trigonal K₂AgRhBr₆ in P3̄m1 by r2SCAN+rVV10 with independent particles and HSE06's gap, where absorption reaches 1 per μm (remark: by direct transitions alone, 0.22 eV above the indirect gap) → E(α = 1 μm⁻¹) 2.48 eV
LaSc(BO3)2 in R-3 by r2SCAN with independent particles and HSE06's gap, where absorption reaches 1 per μm → E(α = 1 μm⁻¹) 6.66 eV
monoclinic Ca₂TaMoO₆ in P2₁/c by r2SCAN with independent particles and HSE06's gap, where absorption reaches 1 per μm (remark: by direct transitions alone, 0.61 eV above the indirect gap) → E(α = 1 μm⁻¹) 2.78 eV
K3V3O8 in P-3m1, gap: own, wavelength: 589, thickness: 500 by r2SCAN+U with independent particles and r2SCAN+U's gap, where absorption reaches 1 per μm (remark: 0.76 eV above the gap) → E(α = 1 μm⁻¹) 2.17 eV
monoclinic Sr₃Ga₂As₄ in C2/c, gap: own, wavelength: 1550, thickness: 500 by r2SCAN with independent particles and r2SCANh's gap, where absorption reaches 1 per μm (remark: by direct transitions alone, 0.46 eV above the indirect gap) → E(α = 1 μm⁻¹) 1.99 eV
tetragonal KInTe₂ in I4/mcm by an independent-particle absorption spectrum (r2SCAN+rVV10, shifted to HSE06's gap) (remark: by direct transitions alone, 0.79 eV above the indirect gap) → E(α = 1 μm⁻¹) 2.51 eV
orthorhombic YMoO₃ in Pnma by r2SCAN+U with independent particles and r2SCAN+U's gap, where absorption reaches 1 per μm → E(α = 1 μm⁻¹) 3.46 eV
orthorhombic BiOF in Pbcm by r2SCAN with independent particles and HSE06's gap, where absorption reaches 1 per μm (remark: 0.64 eV above the gap) → E(α = 1 μm⁻¹) 5.06 eV
monoclinic CaSnI₄ in C2/m, gap: HSE06, wavelength: 248, thickness: 500 by r2SCAN with independent particles and HSE06's gap, where absorption reaches 1 per μm (remark: by direct transitions alone, 0.19 eV above the indirect gap) → E(α = 1 μm⁻¹) 3.18 eV
orthorhombic Al₅As₃Se₃ in Pmm2, gap: HSE06, wavelength: 589, thickness: 500 by r2SCAN+rVV10 with independent particles and HSE06's gap, where absorption reaches 1 per μm (remark: 1.14 eV above the gap) → E(α = 1 μm⁻¹) 3.17 eV
tetragonal Gd₂CuO₄ in I4/mmm by r2SCAN+U with independent particles and r2SCAN+U's gap, where absorption reaches 1 per μm (remark: by direct transitions alone, 0.88 eV above the indirect gap) → E(α = 1 μm⁻¹) 1.84 eV
orthorhombic Cs₂LiNbTe₄ in Fddd by r2SCAN+rVV10 with independent particles and HSE06's gap, where absorption reaches 1 per μm → E(α = 1 μm⁻¹) 1.96 eV
tetragonal K₂HgSnTe₄ in I4̄2m, gap: HSE06, wavelength: 589, thickness: 500 by r2SCAN with independent particles and HSE06's gap, where absorption reaches 1 per μm (remark: by direct transitions alone, 0.55 eV above the indirect gap) → E(α = 1 μm⁻¹) 1.75 eV
rhombohedral In₃VO₆ in R3̄ by r2SCAN+U with independent particles and r2SCAN+U's gap, where absorption reaches 1 per μm (remark: by direct transitions alone, 1.09 eV above the indirect gap) → E(α = 1 μm⁻¹) 1.53 eV
perovskite TbVO₃ in Pnma by r2SCAN+U with independent particles and r2SCAN+U's gap, where absorption reaches 1 per μm → E(α = 1 μm⁻¹) 1.58 eV
orthorhombic Ta₂O₅ in Pmmn by r2SCAN with independent particles and HSE06's gap, where absorption reaches 1 per μm (remark: by direct transitions alone, 0.93 eV above the indirect gap) → E(α = 1 μm⁻¹) 4.78 eV